A phosphorus-for-gallium substitution in CuAu-ordered GaAlAs$_{2}$ [P$\bar{4}$m2, No. 115] (alloy with an ordered atomic arrangement) was studied in HSE06 hybrid DFT, where its zero-phonon line (ZPL) for electron capture at q = +2 equals 1.07 eV, its structural relaxation energy after a defect of charge +2 captures an electron equals 0.20 eV, its mean phonon energy E$_{ph}$ for capture of an electron by the +2 charge state equals 29 meV, its Huang–Rhys factor S (lower bound, electron capture, q = +2) equals 7.0, its classical electron capture barrier ΔE$_{b}$ (initial charge +2) equals 0.92 eV and its free-to-bound emission peak (radiative electron capture, initial q = +2) equals 0.86 eV.
Within DD-RSH-CAM, interstitial Ag in rhombohedral LaAlO3 [R-3c] (remark: a lower state may be missing; this method missed its lab check on levels) is found to have a zero-phonon line (ZPL) for electron capture at q = +2 of 4.20 eV, a structural relaxation energy after a defect of charge +2 captures an electron of 1.24 eV, a mean phonon energy E$_{ph}$ for capture of an electron by the +2 charge state of 81 meV, a Huang–Rhys factor S (lower bound, electron capture, q = +2) of 15.3, a classical electron capture barrier ΔE$_{b}$ (initial charge +2) of 1.77 eV and a free-to-bound emission peak (radiative electron capture, initial q = +2) of 2.96 eV.
Interstitial W in Ga3AlP4 [P-43m] (an ordered alloy) was studied in DD-RSH-CAM (remark: a lower state may be missing; this method missed its lab check on levels), where its E$_{ZPL}$ (hole capture, initial charge 0) equals 1.23 eV, its Franck–Condon relaxation energy on hole trapping by the 0 charge state equals 0.14 eV, its average phonon energy for hole capture in charge state 0 equals 35 meV, its lower-bound Huang-Rhys factor for capture of a hole by the defect with charge 0 equals 4.1, its classical activation barrier to radiationless hole capture at a centre of charge 0 equals 2.07 eV and its luminescence band maximum for radiative capture of a hole by the defect with charge 0 equals 1.09 eV.
Within DD-RSH-CAM, a boron-for-selenium substitution in MgZnSe$_{2}$ [P$\bar{4}$m2, No. 115] (alloy with an ordered atomic arrangement) is found to have an E$_{ZPL}$ (hole capture, initial charge -1) of 2.09 eV, a Franck–Condon relaxation energy on hole trapping by the -1 charge state of 0.66 eV, an average phonon energy for hole capture in charge state -1 of 28 meV, a lower-bound Huang-Rhys factor for capture of a hole by the defect with charge -1 of 23.7, a classical activation barrier to radiationless hole capture at a centre of charge -1 of 0.77 eV and a luminescence band maximum for radiative capture of a hole by the defect with charge -1 of 1.43 eV.
Within HSE06 hybrid DFT, a rhenium-for-hafnium substitution in HfZrO$_{4}$ (HZO) [P2$_{1}$, No. 4] (alloy with an ordered atomic arrangement) is found to have an E$_{ZPL}$ (hole capture, initial charge 0) of 3.00 eV, a Franck–Condon relaxation energy on hole trapping by the 0 charge state of 1.25 eV, an average phonon energy for hole capture in charge state 0 of 65 meV, a lower-bound Huang-Rhys factor for capture of a hole by the defect with charge 0 of 19.2, a classical activation barrier to radiationless hole capture at a centre of charge 0 of 0.62 eV and a luminescence band maximum for radiative capture of a hole by the defect with charge 0 of 1.75 eV.
Within DD-RSH-CAM, a palladium-for-magnesium substitution in normal spinel magnesium aluminum oxide is found to have an E$_{ZPL}$ (hole capture, initial charge -1) of 5.58 eV, a Franck–Condon relaxation energy on hole trapping by the -1 charge state of 1.13 eV, an average phonon energy for hole capture in charge state -1 of 85 meV, a lower-bound Huang-Rhys factor for capture of a hole by the defect with charge -1 of 13.3, a classical activation barrier to radiationless hole capture at a centre of charge -1 of 4.37 eV and a luminescence band maximum for radiative capture of a hole by the defect with charge -1 of 4.45 eV.
A barium-for-aluminum substitution in AlSb (aluminum antimonide) was studied in HSE06 hybrid DFT (remark: not checked against measurements), where its zero-phonon line (ZPL) for electron capture at q = 0 equals 1.08 eV.
Within DD-RSH-CAM, a gold-for-molybdenum substitution in alpha-molybdenum(VI) oxide [Pnma, No. 62] is found to have a zero-phonon line (ZPL) for electron capture at q = +1 of 2.75 eV, a structural relaxation energy after a defect of charge +1 captures an electron of 0.77 eV, a mean phonon energy E$_{ph}$ for capture of an electron by the +1 charge state of 100 meV, a Huang–Rhys factor S (lower bound, electron capture, q = +1) of 7.6, a classical electron capture barrier ΔE$_{b}$ (initial charge +1) of 1.29 eV and a free-to-bound emission peak (radiative electron capture, initial q = +1) of 1.99 eV.
Within HSE06 hybrid DFT, Pt on Mo's site in 2H-MoSe2 [P63/mmc] is found to have a zero-phonon line (ZPL) for electron capture at q = 0 of 0.73 eV, a structural relaxation energy after a defect of charge 0 captures an electron of 0.05 eV, a free-to-bound emission peak (radiative electron capture, initial q = 0) of 0.68 eV and a PL band width W(300 K) for electron capture by the 0 state of 0.12 eV.
A bismuth-for-silicon substitution in zircon-type hafnium orthosilicate was studied in DD-RSH-CAM (remark: this method missed its lab check on levels), where its zero-phonon line (ZPL) for electron capture at q = 0 equals 4.64 eV, its structural relaxation energy after a defect of charge 0 captures an electron equals 1.19 eV, its mean phonon energy E$_{ph}$ for capture of an electron by the 0 charge state equals 80 meV, its Huang–Rhys factor S (lower bound, electron capture, q = 0) equals 14.9, its classical electron capture barrier ΔE$_{b}$ (initial charge 0) equals 2.49 eV and its free-to-bound emission peak (radiative electron capture, initial q = 0) equals 3.45 eV.
A niobium-for-dysprosium substitution in Dy$_{2}$O$_{3}$ (dysprosia) [Ia$\bar{3}$, No. 206] (substitutional site 8a, coordination number 6 with O ligands, mean bond length at the site 2.28 Å) was studied in r2SCAN with HSE06 band edges, where its E$_{ZPL}$ (hole capture, initial charge +1) equals 3.65 eV, its Franck–Condon relaxation energy on hole trapping by the +1 charge state equals 1.04 eV, its average phonon energy for hole capture in charge state +1 equals 66 meV, its lower-bound Huang-Rhys factor for capture of a hole by the defect with charge +1 equals 15.8, its classical activation barrier to radiationless hole capture at a centre of charge +1 equals 1.64 eV and its 300 K emission peak width (FWHM) for capture of a VBM hole by the +1 charge state equals 0.67 eV.
Interstitial Ti in rhombohedral Bi2Te3 [R-3m] was studied in r2SCAN+rVV10 with HSE06 band edges (remark: a lower state may be missing; this method missed its lab check on levels), where its zero-phonon line (ZPL) for electron capture at q = +3 equals 0.49 eV, its structural relaxation energy after a defect of charge +3 captures an electron equals 0.08 eV and its PL band width W(300 K) for electron capture by the +3 state equals 0.15 eV.
Within r2SCAN+rVV10 with HSE06 band edges, a rhodium-for-cadmium substitution in greenockite (cadmium sulphide) is found to have a zero-phonon line (ZPL) for electron capture at q = +1 of 1.57 eV, a structural relaxation energy after a defect of charge +1 captures an electron of 0.37 eV, a mean phonon energy E$_{ph}$ for capture of an electron by the +1 charge state of 32 meV, a Huang–Rhys factor S (lower bound, electron capture, q = +1) of 11.4, a classical electron capture barrier ΔE$_{b}$ (initial charge +1) of 0.98 eV and a PL band width W(300 K) for electron capture by the +1 state of 0.35 eV.
Within r2SCAN with HSE06 band edges, a tantalum-for-zinc substitution in Zn$_{4}$SeS$_{3}$ [P$\bar{4}$3m, No. 215] (alloy with an ordered atomic arrangement) is found to have a zero-phonon line (ZPL) for electron capture at q = +2 of 1.87 eV, a structural relaxation energy after a defect of charge +2 captures an electron of 0.32 eV, a mean phonon energy E$_{ph}$ for capture of an electron by the +2 charge state of 32 meV, a Huang–Rhys factor S (lower bound, electron capture, q = +2) of 9.8, a classical electron capture barrier ΔE$_{b}$ (initial charge +2) of 1.90 eV and a PL band width W(300 K) for electron capture by the +2 state of 0.32 eV.